DFT results

HSE06 predicts that a C atom (bonded to 1 N at 1.57 Å and 3 Si at 1.90 to 1.94 Å; bonded to the added N; 1.4 Å into the 4H-SiC from the interface at the Si face (0001) of 4H-SiC) at a Si dangling bond (backed by three C) with N in place of the Si (charge 0; 1.1 Å into the 4H-SiC from the interface at the Si face (0001) of 4H-SiC) in a stack of SiO2 on 4H-SiC(0001) and (000-1) (remark: one small model of the interface) has a ground-state IAO charge of C of -0.67 e.